Computed values

Formula & Space group & Functional & Result \\
\hline
Ca$_{2}$Pd$_{3}$Au$_{3}$ & Pmmm, #47 & r²SCAN & plasma energy ħω_p 4.61 eV; root mean square (RMS) electron velocity on the Fermi surface 9.44 ×10⁵ m/s; product of electrical resistivity ρ and carrier mean free path λ 22.7 ×10⁻¹⁶ Ω m²; min. plasma freq. 4.49 eV; highest plasma frequency ω$_{p}$ in any direction 4.81 eV; ρλ along the most favorable axis 21.1 ×10⁻¹⁶ Ω m² \\
BaPtIn$_{5}$ & P4/mmm, #123 & r²SCAN & plasma energy ħω_p 5.24 eV; root mean square (RMS) electron velocity on the Fermi surface 9.16 ×10⁵ m/s; product of electrical resistivity ρ and carrier mean free path λ 17.0 ×10⁻¹⁶ Ω m²; min. plasma freq. 4.67 eV; highest plasma frequency ω$_{p}$ in any direction 5.50 eV; ρλ along the most favorable axis 15.2 ×10⁻¹⁶ Ω m² \\
Hf$_{2}$ZrAl & P4/mmm, #123 & r²SCAN & plasma energy ħω_p 3.66 eV; root mean square (RMS) electron velocity on the Fermi surface 3.74 ×10⁵ m/s; product of electrical resistivity ρ and carrier mean free path λ 14.2 ×10⁻¹⁶ Ω m²; min. plasma freq. 3.58 eV; highest plasma frequency ω$_{p}$ in any direction 3.83 eV; ρλ along the most favorable axis 13.0 ×10⁻¹⁶ Ω m² \\
TlCuMnTeSe$_{2}$ & P2$_{1}$/m, #11 & r²SCAN & plasma energy ħω_p 2.29 eV; root mean square (RMS) electron velocity on the Fermi surface 3.69 ×10⁵ m/s; product of electrical resistivity ρ and carrier mean free path λ 37.1 ×10⁻¹⁶ Ω m²; min. plasma freq. 1.63 eV; highest plasma frequency ω$_{p}$ in any direction 3.01 eV; ρλ along the most favorable axis 21.7 ×10⁻¹⁶ Ω m² \\
Pd$_{5}$Cu$_{6}$Au & Cmmm, #65 & r²SCAN & plasma energy ħω_p 5.84 eV; root mean square (RMS) electron velocity on the Fermi surface 8.83 ×10⁵ m/s; product of electrical resistivity ρ and carrier mean free path λ 13.0 ×10⁻¹⁶ Ω m²; min. plasma freq. 5.74 eV; highest plasma frequency ω$_{p}$ in any direction 5.93 eV; ρλ along the most favorable axis 12.8 ×10⁻¹⁶ Ω m² \\
Y$_{2}$Ru$_{5}$SiB$_{2}$ & P4/mbm, #127 & r²SCAN & plasma energy ħω_p 3.56 eV; root mean square (RMS) electron velocity on the Fermi surface 3.06 ×10⁵ m/s; product of electrical resistivity ρ and carrier mean free path λ 13.9 ×10⁻¹⁶ Ω m²; min. plasma freq. 2.85 eV; highest plasma frequency ω$_{p}$ in any direction 4.68 eV; ρλ along the most favorable axis 9.59 ×10⁻¹⁶ Ω m² \\
CuZn$_{4}$ & I4/m, #87 & r²SCAN & plasma energy ħω_p 9.08 eV; root mean square (RMS) electron velocity on the Fermi surface 12.8 ×10⁵ m/s; product of electrical resistivity ρ and carrier mean free path λ 8.27 ×10⁻¹⁶ Ω m²; min. plasma freq. 9.02 eV; highest plasma frequency ω$_{p}$ in any direction 9.11 eV; ρλ along the most favorable axis 8.23 ×10⁻¹⁶ Ω m² \\
SrYMg$_{4}$ & F$\bar{4}$3m, #216 & r²SCAN & plasma energy ħω_p 3.49 eV; root mean square (RMS) electron velocity on the Fermi surface 4.63 ×10⁵ m/s; product of electrical resistivity ρ and carrier mean free path λ 19.2 ×10⁻¹⁶ Ω m² \\
Nb$_{5}$NiRu$_{6}$ & Immm, #71 & r²SCAN & plasma energy ħω_p 2.60 eV; root mean square (RMS) electron velocity on the Fermi surface 2.43 ×10⁵ m/s; product of electrical resistivity ρ and carrier mean free path λ 19.7 ×10⁻¹⁶ Ω m²; min. plasma freq. 2.28 eV; highest plasma frequency ω$_{p}$ in any direction 2.82 eV; ρλ along the most favorable axis 14.3 ×10⁻¹⁶ Ω m² \\
YMg$_{4}$Zn & Pmma, #51 & r²SCAN & plasma energy ħω_p 3.89 eV; root mean square (RMS) electron velocity on the Fermi surface 5.76 ×10⁵ m/s; product of electrical resistivity ρ and carrier mean free path λ 19.6 ×10⁻¹⁶ Ω m²; min. plasma freq. 3.13 eV; highest plasma frequency ω$_{p}$ in any direction 4.48 eV; ρλ along the most favorable axis 15.8 ×10⁻¹⁶ Ω m² \\
MgRh$_{2}$Pt & Imma, #74 & r²SCAN & plasma energy ħω_p 6.20 eV; root mean square (RMS) electron velocity on the Fermi surface 5.06 ×10⁵ m/s; product of electrical resistivity ρ and carrier mean free path λ 7.10 ×10⁻¹⁶ Ω m²; min. plasma freq. 5.39 eV; highest plasma frequency ω$_{p}$ in any direction 7.11 eV; ρλ along the most favorable axis 5.65 ×10⁻¹⁶ Ω m² \\
La$_{3}$Mg$_{3}$PdAu$_{2}$ & P$\bar{6}$2m, #189 & r²SCAN & plasma energy ħω_p 3.59 eV; root mean square (RMS) electron velocity on the Fermi surface 3.91 ×10⁵ m/s; product of electrical resistivity ρ and carrier mean free path λ 15.8 ×10⁻¹⁶ Ω m²; min. plasma freq. 3.38 eV; highest plasma frequency ω$_{p}$ in any direction 3.97 eV; ρλ along the most favorable axis 13.5 ×10⁻¹⁶ Ω m² \\
Ca$_{3}$LaPd$_{8}$ & R3m, #160 & r²SCAN & plasma energy ħω_p 2.98 eV; root mean square (RMS) electron velocity on the Fermi surface 3.19 ×10⁵ m/s; product of electrical resistivity ρ and carrier mean free path λ 19.8 ×10⁻¹⁶ Ω m²; min. plasma freq. 2.81 eV; highest plasma frequency ω$_{p}$ in any direction 3.06 eV; ρλ along the most favorable axis 19.1 ×10⁻¹⁶ Ω m² \\
V$_{2}$Pd$_{8}$Sn & C2/m, #12 & r²SCAN & plasma energy ħω_p 2.27 eV; root mean square (RMS) electron velocity on the Fermi surface 1.99 ×10⁵ m/s; product of electrical resistivity ρ and carrier mean free path λ 21.3 ×10⁻¹⁶ Ω m²; min. plasma freq. 2.08 eV; highest plasma frequency ω$_{p}$ in any direction 2.42 eV; ρλ along the most favorable axis 19.1 ×10⁻¹⁶ Ω m² \\
Zr$_{2}$CoPdCu & P2$_{1}$/m, #11 & r²SCAN & plasma energy ħω_p 2.89 eV; root mean square (RMS) electron velocity on the Fermi surface 2.75 ×10⁵ m/s; product of electrical resistivity ρ and carrier mean free path λ 17.5 ×10⁻¹⁶ Ω m²; min. plasma freq. 2.08 eV; highest plasma frequency ω$_{p}$ in any direction 3.82 eV; ρλ along the most favorable axis 10.7 ×10⁻¹⁶ Ω m² \\
Sc$_{4}$GaGeO & Cmcm, #63 & r²SCAN & plasma energy ħω_p 1.76 eV; root mean square (RMS) electron velocity on the Fermi surface 1.86 ×10⁵ m/s; product of electrical resistivity ρ and carrier mean free path λ 37.1 ×10⁻¹⁶ Ω m²; min. plasma freq. 1.48 eV; highest plasma frequency ω$_{p}$ in any direction 1.89 eV; ρλ along the most favorable axis 31.1 ×10⁻¹⁶ Ω m² \\